{"compound": "Ag2CdPbS4", "space_group": "I-42m", "method": "DFT-LDA", "formation energy [eV/atom]": -0.27}
{"compound": "MgBeGe2As2P2", "space_group": "C2", "method": "PBEsol+D3", "formation energy [eV/atom]": -0.22}
{"compound": "CaPbTi2O6", "space_group": "Pmm2", "method": "N12", "formation energy [eV/atom]": -2.68}
{"compound": "InGa2Al3Se3S3", "space_group": "P31m", "method": "r²SCAN+D3(BJ)", "formation energy [eV/atom]": -0.84}